DFT results

near-interface dangling-bond defect on a C atom bonded to three Si atoms, in SiO2 on the polar (0001)/(000-1) surfaces of 4H-SiC, 0.8 Å into the 4H-SiC from interface 2, the C face, (000-1), of 4H-SiC against SiO2, total charge 0, reaction: C-F + H2O → C-OH + HF / r2SCAN (remark: one path at one site in one model; an end point may not be fully relaxed; not checked against measurements) / energy of the transition state relative to the neutral passivated site alone and H2O in the gas: 3.59 eV / energy of the final state relative to the neutral passivated site alone and H2O in the gas: -0.25 eV